We ran r²SCAN on TlSn₄ intermetallic (#164) and found that its ΔEf is 0.12 eV/atom.

We ran HSE on La₂(SO₄)(SeO₃)₂ (#15) and found that its computed band gap Eg is 5.64 eV.

We ran r²SCAN on Re₃Cu₃As₄ (rhenium copper arsenide) (#148) and found that its magnetization M is 0.00 μ_B/atom.

We ran r²SCAN on RbBaSnNbO₆ (#216) (temperature: 300) and found that its κL,c(300 K) from DFT (r2SCAN) + phonon BTE is 9.23 W/mK.

When Au₃SbS₃ (#161) (temperature: 600, bands: hse06, carriers: electrons, doping: 19) is calculated with strained cells' stresses (r²SCAN+rVV10), the longitudinal modulus M passed to AMSET is 65 GPa.

When PdAlGe (palladium aluminum germanide) (#38) is calculated with r²SCAN, the Ep,mid/Ep,max of the three principal plasma energies is 0.89, the total solar absorptance of a smooth, flat surface is 28 %, the T_vis (daylight, 10 nm thick film) is 16 %, the −ε1/ε2 at 633 nm is 0.60, the spectral reflectance at 633 nm is 72 % and the reflectivity difference ΔR between polarisations at λ = 633 nm is 9 points.

We ran r²SCAN on Er₂HfSeS₄ (#62) and found that its V/N is 20.4 Å3/atom.

When Co5Si2B (I4/mcm) is calculated with r²SCAN, the maximum local magnetic moment is 1.44 μB, the saturation magnetic polarisation Js is 0.76 T, the absolute DOS spin polarization at EF is 34 % and the energetic preference for ferromagnetism over the lowest-lying alternative ordering is 48 meV per magnetic atom.

We ran r²SCAN+rVV10 on MgBeS2 (I-42d) and found that its magnetization M is 0.00 μ_B/atom.

We ran r²SCAN+rVV10 on In₂GeCl₆ (#225) and found that its bulk modulus B is 22 GPa.

We ran strained cells' stresses (r²SCAN+rVV10) on cinnabar-type mercury selenide (temperature: 600, bands: hse06, carriers: electrons, doping: 19) and found that its longitudinal modulus M passed to AMSET is 44 GPa.

We ran r²SCAN on BaSr3In6Ga2Ge15 (R3) and found that its computed band gap Eg is 0.67 eV.

We ran anisotropic Eliashberg theory in r²SCAN on Cs₃Ag₂ intermetallic (#12) (spin-orbit: if heavy) and found that its anisotropic Eliashberg Tc with the r2SCAN functional (incl. SOC correction, if any) is 0.0 K.

When Li₃BiTe (lithium bismuth telluride) (#129) is calculated with r²SCAN+rVV10, the modulus of rigidity is 15 GPa and the Young modulus is 40 GPa.

When Ca2AlVO6 (P21/c) is calculated with r²SCAN+rVV10, the computed band gap Eg is 1.93 eV.

When Co2GaAs (Pmm2) (compare: mixture) is calculated with RPBE against the same mixture relaxed again, the RPBE energy relative to the mixture of competing phases is -10 meV per atom.

We ran r²SCAN+rVV10 on InGeSe₃ (#148) and found that its modulus of rigidity is 18 GPa and its Young modulus is 46 GPa.

When the (001) surface of MoB2O6 (C2) is calculated with r²SCAN (remark: may be polar), the γ_surf is 0.21 J/m2.

We ran HSE on Rb₂PdSnTe₄ (rubidium palladium tin telluride) (#140) and found that its computed band gap Eg is 1.71 eV.

When Zr₆CN₅ (#162) is calculated with r²SCAN, the ΔEf is -1.72 eV/atom.

We ran r²SCAN+rVV10 on Cs₂Cu₂TiSe₄ (cesium copper titanium selenide) (#132) and found that its ΔEf is -1.15 eV/atom.

When Cs2PbGe (I-42d) is calculated with r²SCANh, the magnetization M is 0.00 μ_B/atom.

We ran r²SCAN on the (101) surface plane of ScGaAl₂ intermetallic (#123) and found that its γ_surf is 1.39 J/m2.

We ran r²SCAN on YFe₃RhAs₁₂ (yttrium iron rhodium arsenide) (#148) and found that its magnetization M is 0.00 μ_B/atom.